Calculated properties

Co₃CuMgY (R3m) | LDA | net magnetization 0.5 μB per atom
Au₃Pd₄, (001) slab, film thickness ~10 Å, {110}-oriented with respect to the parent cubic axes, Ni in place of the outermost Pd | r²SCAN | net magnetization 0.4 μB per atom
Fe₃Ga, (101̄0) slab, approx. thickness 13 Å, Co instead of the outermost Fe | HSEsol | net magnetization 2.0 μB per atom
Ge₂V (I4/mmm), (100) face, 8.1 Å thick layer | r²SCAN (remark: doubtful) | net magnetization 0.2 μB per atom